{"formula": "Na3BiO4", "sg": "P2/c", "xc": "r2SCAN meta-GGA", "NN Bi–O separation [Å]": 2.05, "NN Na–O separation [Å]": 2.31}
{"formula": "BeSnAsP", "sg": "I212121", "case": "electrons", "xc": "r2SCAN + spin-orbit coupling", "remark": "The undoped crystal's own electrons and holes change the coefficient by 10 μV/K or more up to 10¹⁸ per cm³ at 900 K, and the second set's often at heavier doping and lower temperature too. Those values hang on the gap, and on giving electrons and holes the same relaxation time. r2SCAN usually makes a gap too narrow. HSE06 gives these bands a gap of 1.33 eV", "maximum PF/τ at 300 K [×10¹⁰ W/(m K² s)]": 9.5, "maximum PF/τ at 600 K [×10¹⁰ W/(m K² s)]": 38, "maximum PF/τ at 900 K [×10¹⁰ W/(m K² s)]": 80}
{"formula": "zirconium monosulfide (ZrS)", "sg": "P4/nmm", "case": "300 K", "xc": "r2SCAN meta-GGA", "median vg (heat carriers, highest-κ direction) [km/s]": 2.5, "κ-weighted median phonon lifetime for transport along the most conductive direction [ps]": 3.5}
{"formula": "silver sesquioxide (Ag2O3)", "sg": "Fdd2", "xc": "r2SCAN meta-GGA", "remark": "signs depend on the cell's orientation", "SHG coefficient d33 [pm/V]": 98.7, "SHG coefficient d31 [pm/V]": 79.3, "SHG coefficient d32 [pm/V]": -36.7}
{"formula": "Cu6WSiS8", "sg": "P63mc", "xc": "r2SCAN meta-GGA", "u_rms of S along c at 298 K [Å]": 0.091, "rms thermal displacement of S atoms normal to the c axis at 298 K [Å]": 0.095}
{"formula": "AgPdSn2F11", "sg": "C2/m", "xc": "HSE06 hybrid DFT", "high-frequency dielectric constant ε∞": 2.40, "refractive index (RI)": 1.55, "refractive index anisotropy (Δn)": 0.021, "normal-incidence reflectance below the band gap": 0.046, "optical polarizability [Å³ per formula unit]": 17.1}
{"formula": "Y4Ti3O12", "sg": "P-1", "case": "hole carriers", "xc": "HSE06 + spin-orbit coupling", "900 K Seebeck coefficient when doped to 1e+18 carriers per cubic centimeter [μV/K]": 762, "900 K Seebeck coefficient when doped to 1e+19 carriers per cubic centimeter [μV/K]": 564, "900 K Seebeck coefficient when doped to 1e+20 carriers per cubic centimeter [μV/K]": 366, "900 K Seebeck coefficient when doped to 1e+21 carriers per cubic centimeter [μV/K]": 168}
{"formula": "CdSb2", "sg": "I4122", "xc": "r2SCAN+rVV10 and r2SCAN", "11 component of the elastic stiffness tensor in Voigt notation [GPa]": 41.3, "12 component of the elastic stiffness tensor in Voigt notation [GPa]": 33.7, "13 component of the elastic stiffness tensor in Voigt notation [GPa]": 28.7, "33 component of the elastic stiffness tensor in Voigt notation [GPa]": 67.2, "44 component of the elastic stiffness tensor in Voigt notation [GPa]": 26.4, "66 component of the elastic stiffness tensor in Voigt notation [GPa]": 28.6}
{"formula": "ThPd2Ge2", "sg": "I4/mmm", "xc": "PBEsol + spin-orbit coupling", "ρ (I ∥ a) at 300 K [μΩ cm]": 33, "electrical resistivity along the c axis at 300 K [μΩ cm]": 14}
{"formula": "tetragonal dizinc titanate", "case": "hole carriers", "xc": "r2SCAN + spin-orbit coupling", "maximum PF/τ at 300 K [×10¹⁰ W/(m K² s)]": 25, "maximum PF/τ at 600 K [×10¹⁰ W/(m K² s)]": 37, "maximum PF/τ at 900 K [×10¹⁰ W/(m K² s)]": 36}
{"formula": "Ba4PdP2", "sg": "I-42d", "xc": "r2SCAN+rVV10", "root-mean-square displacement of Ba along one axis at 298 K [Å]": 0.121, "root-mean-square displacement of Pd along one axis at 298 K [Å]": 0.150, "root-mean-square displacement of P along one axis at 298 K [Å]": 0.116}
{"formula": "Ni9O10", "sg": "P-1", "xc": "r2SCAN+U and HSE06", "high-frequency dielectric constant ε∞": 5.87, "ionic contribution to the dielectric constant": 6.20, "refractive index (RI)": 2.42, "refractive index anisotropy (Δn)": 0.184, "normal-incidence reflectance below the band gap": 0.173, "optical polarizability [Å³ per formula unit]": 26.4}